First-principles data

Compound, Symmetry, System, Method, Remark, Result
rhombohedral Al5Ni2, "R-3m, #166", -, PBE, -, volume 14.3 Å³ per atom
trigonal CHf2N2Ti, "P3m1, #156", "Cl substitutional on C (Cl_C), on 1 of 4 sublattice sites", PET-OMat-S (machine-learned potential), -, substitution energy 1.98 eV
CdGeN2, R3m, "(11-20) surface, 6.7 Å film", PBE, -, ionization energy 5.31 eV
monoclinic Cd4MgS3Se3Zn, "Pm, #6", -, BLYP, doubtful: it includes the strain energy of another functional's geometry, energy of mixing from MgCd4ZnSe6 and MgCd4ZnS6 in the Pm structure 6.338 meV/atom
Hf2ZrTiN4, Pmmm, "C substituting for N (next to 4 Hf and 2 Ti), 1 in 16", PBEsol, -, lattice constant a 3.149 Å; lattice constant b 4.457 Å; lattice constant c 6.299 Å; mean distance from the doped site to its 6 nearest neighbours 2.188 Å; change in volume per atom 0.494 %
trigonal BaCCd2Te, "P3m1, #156", "Sb substitutional on Te (Sb_Te), on 1 of 6 sublattice sites", PBE+D3, "doubtful: the moment doesn't fit the electron count, so bands are partly filled on this k-mesh", net spin moment of the cell 0.545 μB; largest spin moment on one atom 0.077 μB
trigonal CrMoN4W2, "P3m1, #156", "neutral Cr-on-Mo antisite (Cr_Mo), 32-atom supercell, elemental reference states", LAK, doubtful: it includes the strain energy of another functional's geometry, formation energy -2.24 eV
orthorhombic ordered Ge0.5Si0.5O2, "Cmmm, #65", "(100) slab, 12.1 Å thick", PBEsol, -, ionization energy 8.05 eV
trigonal ordered In0.25Ga0.75S, "P3m1, #156", "neutral S vacancy (V_S) (site 3 of 4), 32-atom supercell, elemental reference states", MACE-MPA-0+D3(BJ) (machine-learned potential), -, formation energy 3.14 eV
tetragonal HgSe4SnZn, "I-4, #82", -, PBEsol, -, density 6.206 g/cm³; mean distance to the nearest neighbour 2.495 Å; lattice constant a 5.799 Å; lattice constant c 11.15 Å; mean distance from Se to its 3 nearest neighbours 2.556 Å
monoclinic ordered HfS1.25Se0.75, "Cm, #8", "two-dimensional (2D) nanosheet, layer number N = 1", MACE-MPA-0+D3(BJ) (machine-learned potential), -, formation energy -1.48 eV per atom
monoclinic Al2CoRu, "P21, #4", "(001) slab, 4.7 Å thick", LDA, -, work function 4.52 eV